First-principles data

r2SCAN+rVV10//rev-vdW-DF2 run on CH4* → CH3* + H* on Ru(10-11) (remark: not checked against measurements) finished: reaction energy with each species adsorbed separately = -0.84 eV